Benchmark for scacchite (MnCl2) (R-3m)

Density
- calculated, r2SCAN+U+rVV10: 3.05 g/cm³
- calculated, r²SCAN: 2.92 g/cm³
- calculated, r2SCAN+rVV10: 3.1 g/cm³
- calculated, r2SCAN+U: 2.88 g/cm³
- measured: 2.98 g/cm³ (hexagonal, 298 K)
- measured: 2.977 g/cm³ (scacchite, 298 K, specific gravity)
- measured: 2.988 g/cm³ (scacchite, X-ray)
- measured: 3 g/cm³ (298 K, X-ray lattice constants)

Bulk modulus
- calculated, r2SCAN+U+rVV10: 24.4 GPa
- measured: 17.8 GPa

Debye temperature
- calculated, r2SCAN+U+rVV10: 241 K
- measured: 327 K (calorimetric, from heat capacity using layer-lattice formula)
- measured: 324 K (calorimetric, from heat capacity using layer-lattice formula)